## ordered Sc0.75In0.25N [P-43m], +1% (111) biaxial strain
PET-OMat-S+D3(BJ) (machine-learned potential) results
strain-induced change in total energy: 2.130 meV atom⁻¹
mean in-plane stress (negative in compression): 2.292 GPa

## LiZrNbAg [Pmm2], -1% (100) biaxial strain
r²SCAN results
remark: doubtful
strain-induced change in total energy: 1.332 meV atom⁻¹

## HgIn2As2Br2 [C2], +1.12% shear strain between [001] and [010]
PBE results
strain-induced change in total energy: 0.107 meV atom⁻¹
σ_shear: 0.088 GPa

## ordered ZnS0.75Se0.25 [P3m1], -1% (0001) biaxial strain
PET-OMat-S (machine-learned potential) results
strain-induced change in total energy: 1.882 meV atom⁻¹
mean in-plane stress (negative in compression): -1.441 GPa

## Sn4Ge3C [P-43m], uniaxial strain ε = +1.2% along [111]
PBEsol results
strain-induced change in total energy: 0.991 meV atom⁻¹
σ_uniaxial (tensile > 0): 1.188 GPa

## ordered Mg0.25Cd0.25Zn0.5O [P3m1], -0.5% (0001) biaxial strain
PET-OMAD-S (machine-learned potential) results
strain-induced change in total energy: 0.340 meV atom⁻¹
mean in-plane stress (negative in compression): -0.858 GPa

## Sn4Hf3GeN8 [Pm], +1% biaxial (100) strain at constant perpendicular cell length
PET-OMat-S (machine-learned potential) results
strain-induced change in total energy: 1.712 meV atom⁻¹
mean in-plane stress (negative in compression): 1.588 GPa

## CsCl-type AuMg, uniaxial strain ε = +3.6% along [001]
revPBE results
remark: doubtful
strain-induced change in total energy: 3.625 meV atom⁻¹

## YbMg2Bi2 [P-3m1], +2.4% (0001) biaxial strain
SevenNet-0 (machine-learned potential) results
strain-induced change in total energy: 3.784 meV atom⁻¹
mean in-plane stress (negative in compression): 0.810 GPa

## Al3As2Sb [Imm2], uniaxial ε_[010] = +2%, ε_⊥ = 0
PBEsol results
strain-induced change in total energy: 3.516 meV atom⁻¹
σ_uniaxial (tensile > 0): 2.280 GPa

## β-copper pyrophosphate, -1% (100) biaxial strain
CHGNet 0.3.0 (machine-learned potential) results
remark: not the ground state
strain-induced change in total energy: 0.744 meV atom⁻¹
mean in-plane stress (negative in compression): -1.114 GPa

## ordered In1.25Al0.75NP [P3m1], +1% (0001) biaxial strain
PET-OMAD-S+D3(BJ) (machine-learned potential) results
strain-induced change in total energy: 1.696 meV atom⁻¹
mean in-plane stress (negative in compression): 1.504 GPa

## LaLuO3 (lanthanum lutetium oxide) [C2/m], uniaxial strain ε = +1.5% along [010]
PBE results
strain-induced change in total energy: 0.852 meV atom⁻¹
σ_uniaxial (tensile > 0): 1.367 GPa

## ordered CdSe0.5S0.25Te0.25 [Pmm2], uniaxial ε_[100] = +3%, ε_⊥ = 0
r²SCAN results
strain-induced change in total energy: 5.485 meV atom⁻¹
σ_uniaxial (tensile > 0): 2.192 GPa

## ilmenite lithium niobate, -1.5% (0001) biaxial strain
PBEsol results
strain-induced change in total energy: 5.557 meV atom⁻¹
mean in-plane stress (negative in compression): -5.022 GPa

## SiGe [Cm], -0.8% biaxial strain in the (010) plane
PBE results
strain-induced change in total energy: 1.582 meV atom⁻¹
mean in-plane stress (negative in compression): -1.419 GPa

## ZrPCl [P3m1], -0.8% biaxial strain in the (0001) plane
PET-OMat-S+D3(BJ) (machine-learned potential) results
strain-induced change in total energy: 1.042 meV atom⁻¹
mean in-plane stress (negative in compression): -0.977 GPa

## Ba2SnTiO6 [P4/mmm], +2% uniaxial strain along [100]
PET-OMat-S (machine-learned potential) results
strain-induced change in total energy: 3.432 meV atom⁻¹
σ_uniaxial (tensile > 0): 3.865 GPa

## Hg7SeSTe5 [Cm], +1.5% biaxial (001) strain at constant perpendicular cell length
LDA results
strain-induced change in total energy: 4.690 meV atom⁻¹
mean in-plane stress (negative in compression): 1.573 GPa

## Hf3NbN4 [R-3m], -2% (0001) biaxial strain
PET-OMAD-S (machine-learned potential) results
strain-induced change in total energy: 11.03 meV atom⁻¹
mean in-plane stress (negative in compression): -7.906 GPa

## Sc2In2GaN5 [R3m], -0.75% biaxial strain in the (0001) plane
BLYP results
strain-induced change in total energy: 1.708 meV atom⁻¹
mean in-plane stress (negative in compression): -3.003 GPa

## Hf2ZrTiO8 [C222], +2.4% biaxial strain in the (001) plane
r2SCAN+D3(BJ) results
strain-induced change in total energy: 9.204 meV atom⁻¹
mean in-plane stress (negative in compression): 4.585 GPa

## rutile titanium dioxide [P42/mnm], -3% biaxial (001) strain at constant perpendicular cell length
PBEsol results
strain-induced change in total energy: 31.56 meV atom⁻¹
mean in-plane stress (negative in compression): -16.99 GPa

## austenitic Ni2MnGa, +1% biaxial (001) strain at constant perpendicular cell length
PET-OMat-S (machine-learned potential) results
strain-induced change in total energy: 2.319 meV atom⁻¹
mean in-plane stress (negative in compression): 2.978 GPa

## YScN2 [C2/m], uniaxial strain ε = +0.8% along [100]
SevenNet-0 (machine-learned potential) results
strain-induced change in total energy: 0.689 meV atom⁻¹
σ_uniaxial (tensile > 0): 2.099 GPa

## Bi3TeSe2 [P-3m1], -3% (0001) biaxial strain
PBE+D3(BJ) results
strain-induced change in total energy: 13.29 meV atom⁻¹
mean in-plane stress (negative in compression): -2.310 GPa

## ordered In0.5Ga0.5Se, free-standing 2D crystal, in-plane strain: +2.25%, biaxial
MACE-MPA-0 (machine-learned potential) results
strain-induced change in total energy: 7.902 meV atom⁻¹
average in-plane stress σ_2D (+ tensile, − compressive): 1.559 N/m

## ordered Sn0.5Ge0.5Se, free-standing 2D crystal, in-plane strain: +4.8%, biaxial
MACE-MPA-0 (machine-learned potential) results
strain-induced change in total energy: 29.73 meV atom⁻¹
average in-plane stress σ_2D (+ tensile, − compressive): 1.849 N/m

## chalcopyrite MgSiN2 [I-42d], -2.4% biaxial strain in the (001) plane
CHGNet 0.3.0 (machine-learned potential) results
strain-induced change in total energy: 6.004 meV atom⁻¹
mean in-plane stress (negative in compression): -3.728 GPa

## lisitsynite (KBSi2O6), uniaxial strain ε = -3% along [001]
PET-OMat-S+D3(BJ) (machine-learned potential) results
strain-induced change in total energy: 4.785 meV atom⁻¹
σ_uniaxial (tensile > 0): -4.186 GPa

## CuZr [Cm], +1% (100) biaxial strain
EAM (force field) results
remark: doubtful: it relaxed to a cell whose proportions differ from the given one's by over 8%
strain-induced change in total energy: 1.793 meV atom⁻¹
mean in-plane stress (negative in compression): 1.592 GPa

## In3Sb [Pmm2], -2.4% biaxial strain in the (100) plane
PET-OMAD-S (machine-learned potential) results
remark: doubtful: it relaxed to a cell whose proportions differ from the given one's by over 8%
strain-induced change in total energy: 3.916 meV atom⁻¹
mean in-plane stress (negative in compression): -0.934 GPa